DFT results

## WBSe3(0001) slab (R-3m)
r2SCAN+rVV10 results
ionization potential: 5.15 eV

## lithium platinate(0 1 0) slab (Fddd)
DFT-r2SCAN results
ionization potential: 5.13 eV

## HgZn2Be7Te10(1 0 -3) slab (C2)
r2SCAN+rVV10 results
ionization potential: 5.49 eV

## LuInN2 (R-3m), (10-14) surface
r2SCAN+rVV10 results
ionization potential: 4.03 eV